1. adsorbed Rh cluster of size n = 3 on Cu(100), before reaction with the surface: DFT (PBEsol) (remark: the same calculation in r2SCAN+rVV10 missed its lab check) energy of the heaped or upright form less the flat-lying form 1.92 eV
2. O vacancy in the near-interface region of crystalline monoclinic HfO2(001) on amorphous SiO2, depth 1.5 Å into m-HfO2 measured from interface 1, 3 Hf neighbours: hybrid DFT (HSE06) (remark: one site in one model; this method missed its lab check) isotropic HFCC (177Hf) of the atom with the largest spin population, charge state -1 53.7 MHz
3. gas-phase reaction Al(acac)I2 → Al(CH3C(O)CHC(CH2)O)I + HI, acac: acetylacetonate: optB88-vdW//PBE0-D3(BJ) (remark: not checked against measurements) enthalpy change for the reaction at 298 K 263.1 kJ/mol
4. Mg and Si co-doped wurtzite GaN (8.33% and 8.33% of cation sites, respectively), (0001) film, 0% epitaxial strain, one Ga40Mg4Si4N48 SQS supercell: DFT (LDA) (remark: not checked against measurements) a-axis lattice constant 3.146 angstrom, unit-cell edge c 5.127 angstrom
5. cubic ZrN (zirconium mononitride) (space group #225), interstitial aluminum diffusion: DFT (r2SCAN) Bader charge on Al at the saddle point 1.80 e, μ(Al) at the transition state 0.0 μ_B, relaxation volume ΔV_rel at the transition state 21.1 Å³, shortest Al–N separation in the transition-state geometry 1.82 angstrom, shortest Al–Zr separation in the transition-state geometry 2.27 angstrom
6. gaseous AsBr2, name: arsenic dibromide: r²SCAN-D4//ωB97X-D3(BJ) (remark: not checked against measurements; a ground state's spin is unsure) electron affinity (adiabatic) 1.74 eV, vertical detachment energy of the anion 1.83 eV
7. amorphous Ga-Zn-O with Ga:Zn = 1:1, random atom, in the absence of defects: HSE06 ΔSCF on r²SCAN geometries (remark: not checked against measurements; a learned potential made the glass) Eb(Zn 2p, lowest of 4 sites) − Eb(Zn 2p, defect-free film mean) -0.53 eV, maximum ΔEB(Zn 2p) over 4 sites, referenced to the mean for Zn in the defect-free film 0.33 eV, 1σ spread of the Zn 2p core-level binding-energy shift over 4 sites 0.38 eV
8. amorphous In-Zn-O with In:Zn = 1:1, Zn atom (bonded to 5 O; to 4 O without the defect; 2.11 Å from the defect) at an O vacancy holding one H (charge +1; as H on metal; the missing O was bonded to 1 In and 3 Zn; nearest metals Zn at 1.9 Å, Zn at 2.0 Å, Zn at 2.1 Å, Zn at 2.7 Å and In at 3.0 Å): DFT (r2SCAN) (remark: not checked against measurements; a learned potential made the glass; includes a lasting rearrangement of the glass; without the cell's charged background, about 0.2 eV higher per unit of positive charge; with the core hole its sign may differ) initial-state Zn 1s core-level binding energy shift relative to the Zn average in the defect-free film -0.12 eV, Zn 1s BE shift (initial state only, same atom, defective minus pristine) -0.14 eV
9. gas-phase reaction Si(OMe)3(OtBu) → Si(OH)(OMe)3 + Me2C=CH2: ωB97M(2)//PBE0-D3(BJ) (remark: not checked against measurements) ΔH(298 K) of reaction 64.8 kJ/mol
10. ferroelectric orthorhombic hafnium dioxide, hafnium–oxygen divacancy, charge -1, spin 1/2, on the O site with 3 Hf at a mean 2.10 Å, about C1 symmetry, nucleus: Hf with 8 O at 2.05 to 2.71 Å, 2.71 Å from the atom with the most spin: PBEsol on HSE06 geometries (remark: this charge is never the stable one; the electron may be partly the host's own; the isotropic part lacks core polarization) ¹⁷⁷Hf Fermi contact hyperfine interaction -6.10 MHz, dipolar ¹⁷⁷Hf hyperfine coupling constant T (A∥ = a_iso + 2T) -0.20 MHz
11. I atom transfer from adsorbed AlBrI to the Al-terminated Al3Ta(110) surface, leaving AlBr*: RPBE//rev-vdW-DF2 (remark: this method puts whole depositions too far uphill; the surface itself rearranges) reaction energy with each species adsorbed separately 0.40 eV
12. ML GeS (structure type: SnS), at +2% strain along the zigzag axis with the other axis held, uniform polarization reversal at fixed lattice: HSE06 on r²SCAN+rVV10 geometries (remark: not checked against measurements; not at this method's own saddle) polarization switching barrier 543.60 meV per 4-atom cell
13. cubic InAs (indium(III) arsenide) (space group #216), H interstitial at the (111) coherent twin boundary, rotational twin, defect charge q = +1: DFT (r2SCAN) (remark: not checked against measurements) minimum segregation energy over sites in the planar fault, for the side of the polar fault on which the defect has the lower energy, negative if bound to the fault -0.027 eV
14. the gas-phase ligand exchange SnCl4 + SiH2I2 → SnCl3I + SiH2ClI: PW6B95-D3(BJ)//ωB97X-D3(BJ) (remark: not checked against measurements) molar reaction enthalpy ΔrH at T = 298 K -37.2 kJ/mol
15. a-SiO2 with an OH site density of 4.1 sites/nm², reaction O-[C3H9Si]* + Ru(dmpd)2 → O-Ru(dmpd)* + [C3H9Si]dmpd (Ru(dmpd)2 = bis(2,4-dimethylpentadienyl)ruthenium) at a full inhibitor layer of (dimethylamino)trimethylsilane (bound by SiMe3(NMe2) + H* → SiC3H9* + C2H7N; 2.8 per nm²), surface cell area 1.45 nm²: r²SCAN+rVV10 (remark: not checked against measurements; from a constrained structure, not a true saddle; one patch of a glass that a learned potential made; the slab has a lower form) ΔE‡ relative to the separated reactants 4.08 eV, activation barrier from the adsorbed state 4.68 eV
16. aqueous-phase scission of the gallium–arsenic bond in Ga(OH)2(H2O)-AsH2 (a molecular model for GaAs) by H3PO4, 4 additional explicit water molecules, 1 M etchant, pathway in which the metal first binds the incoming group: PBE0-D3(BJ)/SMD//B3LYP-D4 (remark: this method missed its lab check; includes the metal's uptake of water; the metal may hold too few waters) Gibbs energy ΔG of the post-reactive complex relative to the reactants at infinite separation (25 °C) -14.3 kJ/mol
17. monoclinic HfZrO4 (hafnium zirconate) (space group #7), hafnium-site vacancy, polar orthorhombic phase, Hf and Zr in alternate (001) planes, charge -1, spin 1/2, about C1 symmetry, nucleus: Zr with 7 O at 2.02 to 2.42 Å, 2.42 Å from the atom with the most spin: hybrid DFT (HSE06) (remark: the state is in doubt; the isotropic part lacks core polarization) anisotropic component (A∥ − A_iso)/2 of the ⁹¹Zr hyperfine tensor -1.61 MHz
18. amorphous Ga2O3, O atom (bonded to 4 Ga at 1.93 to 2.06 Å), quenched, defect-free, sample ID 4: HSE06 on r²SCAN geometries (remark: such values missed their lab check; a learned potential made the glass; the sign means little, as η is near 1) C_Q(¹⁷O) -1.88 MHz
19. AlN (aluminium nitride), tantalum interstitial defect: G0W0 from r²SCAN + r²SCAN relaxation energies (remark: a lower state may be missing; the guest may have taken a host atom's site; spin-orbit coupling matters here, and is left out; less sure for a partly filled d or f shell; an unsure finite-size correction; the host's gap may be too narrow; not converged with the cell's size; not checked against measurements) (+4/+5) level relative to the valence band maximum 1.65 eV
20. MoOF3 adsorbed on Mo(111): r²SCAN+rVV10//rev-vdW-DF2 (remark: the same calculation in rev-vdW-DF2 missed its lab check; some starts fell apart, so it may be short-lived) adsorption energy E_ads (negative = bound) -6.23 eV, reaction energy to form it from solid molybdenum and gaseous HF, H2O and H2 -6.21 eV
21. cyclo[C(CH2)CHCHCHCH] adsorbed on Pt(111): RPBE//rev-vdW-DF2 (remark: the same calculation in rev-vdW-DF2 missed its lab check on binding energies) harmonic Gibbs free energy of adsorption at 10 Pa and 200 °C -0.08 eV, harmonic Gibbs free energy of adsorption at 10 Pa and 300 °C 0.22 eV, harmonic Gibbs free energy of adsorption at 10 Pa and 400 °C 0.51 eV
22. removal of one neutral fluorine atom from SiFBr3⁺ in vacuum to leave SiBr3⁺: ωB97M-V//ωB97X-D3(BJ) (remark: not checked against measurements) dissociation energy (T = 0 K) 3.38 eV
23. zinc-blende InP (space group F-43m), S on P's site, charge +1, no free-carrier scattering, 1e20 defects/cm³: PBEsol (partly with r²SCAN force constants) + T-matrix and Boltzmann transport (remark: the same calculation in r2SCAN missed its lab check on dopants that give free carriers; the defect's scattering is probably a little low) average inverse phonon lifetime due to defects at 0.5 THz 0.0036 ns⁻¹, average inverse phonon lifetime due to defects at 1 THz 0.15 ns⁻¹, average inverse phonon lifetime due to defects at 1.5 THz 3.4 ns⁻¹, average inverse phonon lifetime due to defects at 2 THz 13 ns⁻¹, average inverse phonon lifetime due to defects at 3 THz 2.6 ns⁻¹
24. aqueous cleavage of the Si-Si bond of SiH-Si at a corner of a ten-atom cage cut from silicon and capped with H, as on a (111) face (a cluster model of silicon) by water, associative pathway in pure water, 3 extra explicit H2O: r²SCAN-D4/SMD//B3LYP-D4 (remark: this method missed its lab check; in ωB97M-V/SMD it lies below a neighboring minimum, so is no barrier from that side) Gibbs free energy of the first transition state (Si-O bond formation and 2 H transfers) relative to the separated reactants at 25 °C 103.4 kJ/mol, ΔG‡ of TS3 (step with 2 H transfers) with respect to the separated reactants at 25 °C 110.1 kJ/mol
25. Si (elemental silicon), copper interstitial defect, spin magnetic moments of 0 and 1 μB in charge states +1 and 0, respectively: DFT (r2SCAN) (remark: depends on the cell's size; such values missed their lab check) energy released on relaxing charge state +1 from the equilibrium geometry of charge state 0 to its own 0.01 eV, Huang–Rhys factor in charge state +1, starting from the geometry of charge state 0 0.22, effective vibrational quantum ħΩ at charge +1 along the generalized coordinate Q between charge states +1 and 0 37 meV, energy released on relaxing charge state 0 from the equilibrium geometry of charge state +1 to its own 0.01 eV, Huang–Rhys factor in charge state 0, starting from the geometry of charge state +1 0.21, effective vibrational quantum ħΩ at charge 0 along the generalized coordinate Q between charge states +1 and 0 36 meV
26. Ge (germanium), carbon interstitial defect, spin magnetic moments of 1 and 0 μB in charge states +1 and 0, respectively: DFT (r2SCAN) (remark: the spin is unsure; such barriers missed their lab check, and real ones can be far lower) Eb,p (classical, CC diagram, q = 0 before capture) 0.00 eV
27. La-substituted Al0.75Sc0.25N in the zinc blende structure, with a La cation site fraction of 16.7%, cell and ions relaxed to zero stress, single Al28Sc12La8N48 SQS cell: DFT (r2SCAN) (remark: not checked against measurements) energy relative to the wurtzite phase 80.8 meV per formula unit
28. amorphous Ga-Zn-O with Ga:Zn = 5:1, O atom (bonded to 3 Ga at 1.86 to 1.90 Å) (the 3rd highest in coupling of 3 such), quenched, defect-free, sample ID 2: HSE06 on r²SCAN geometries (remark: such values missed their lab check; a learned potential made the glass) C_Q(¹⁷O) 4.77 MHz
29. amorphous indium gallium zinc oxide with an atomic ratio of In:Ga:Zn = 3:1:2, O atom (bonded to 3 In and 1 Zn; 2.99 Å from the defect) at an O vacancy holding one H (charge -1; as H on metal; the missing O was bonded to 2 In and 1 Ga; nearest metals In at 2.0 Å, In at 2.3 Å, Ga at 2.4 Å, Ga at 3.0 Å and Zn at 3.5 Å): DFT (r2SCAN) (remark: not checked against measurements; a learned potential made the glass; metals trap two of the electrons, and in HSE06 such forms are almost never as stable as charge +1; without the cell's charged background, about 0.2 eV higher per unit of positive charge; with the core hole its sign may differ) initial-state O 1s core-level binding energy shift relative to the O average in the defect-free film 0.00 eV, O 1s BE shift (initial state only, same atom, defective minus pristine) -0.09 eV
30. amorphous In-Ga-Zn oxide (In:Ga:Zn = 1:2:1), O atom (bonded to 2 Ga and 1 Zn; 3.23 Å from the defect) at interstitial H (charge +1; as a hydroxyl; nearest metals In at 2.7 Å, Ga at 2.9 Å, In at 2.9 Å, Ga at 3.2 Å and Ga at 3.3 Å): LAK on r²SCAN geometries (remark: such values missed their lab check; a learned potential made the glass; includes a lasting rearrangement of the glass) C_Q(¹⁷O) 5.43 MHz
31. symmetric [1-100] tilt GB on the (11-24) plane in hcp Ti: DFT (PBEsol) (remark: not checked against measurements; the work of separation may be too high; may not be converged; may depend on the cell's size; the boundary is a wide layer) work of separation 4.15 J/m^2
32. step in which adsorbed CH2C(CH2)CH2O and adsorbed O react to give adsorbed CH2C(CH2)CHO and adsorbed OH on Ru(10-11): harmonic transition-state theory on rev-vdW-DF2 (remark: this method missed its lab check on barriers) log₁₀(k1/s⁻¹), forward step, per site with θ = 1 for each adsorbed reactant, T = 200 °C -2.4, log₁₀(k1/s⁻¹), forward step, per site with θ = 1 for each adsorbed reactant, T = 300 °C 0.3, log₁₀(k1/s⁻¹), forward step, per site with θ = 1 for each adsorbed reactant, T = 400 °C 2.2, log₁₀(k_−1/s⁻¹), reverse step, per site with θ = 1 for each reacting adsorbate, T = 300 °C -0.4